Simulation summary

Formula, Space group, Case, Method, Result
PtSiTi, #216, -, r2SCANh, atomic volume 17 Å³ per atom
BaPd5Sb4, #82, -, r²SCAN, formation energy -0.6 eV per atom
NbRu3Ta2, #51, -, r²SCAN, theoretical density 13.33 g cm⁻³; energy above the convex hull of competing phases 47 meV atom⁻¹; cohesive energy Ec 7.22 eV per atom; DOS at the Fermi level 0.51 per eV per atom
AsBeInTe, #160, -, r2SCAN+rVV10, bulk modulus B 59 GPa
Cs12BaSn5I12, P3m1, "wavelength: 555, thickness: 200", "r2SCAN, from the optical spectrum", Drude plasma energy ħω_p 2.03 eV
O5PbTi2, #55, -, r²SCAN, theoretical density 6.24 g cm⁻³; energy above the convex hull of competing phases 29 meV atom⁻¹; cohesive energy Ec 6.11 eV per atom
Be4Hg3Te7, #5, carriers: both, HSE, minimum eigenvalue of the electron effective mass tensor at the HSE06 level 0.28 m₀; largest principal electron effective mass (HSE06) 1.91 m₀; conduction-band DOS effective mass from HSE06 0.95 m₀; assured electron density-of-states effective mass (HSE06) 0.32 m₀; electron complexity factor (HSE06) 3.4; assured Nv*K* for electrons (HSE06) 0.9
Al8GeNi, #123, -, r²SCAN, magnetic moment 0.0 μ_B/atom
Nb2Se9, P-1, -, "HSE06 with spin-orbit coupling where it matters, at 300 K", conduction-band DOS effective mass from HSE06 2.68 m₀
Ag3As4CsHg2Se10SnTe2, #5, element: Cs, "r2SCAN+rVV10, harmonic", single-axis r.m.s. atomic displacement √⟨u²⟩ of Cs at T = 298 K (r2SCAN meta-GGA) 0.249 Å
HfTe2Ti5, #115, -, r2SCAN+rVV10, atomic volume 18 Å³ per atom
Ga2KNaSb8, #31, -, r2SCAN+rVV10, theoretical density 5.19 g cm⁻³; energy above the convex hull of competing phases 5 meV atom⁻¹; cohesive energy Ec 2.80 eV per atom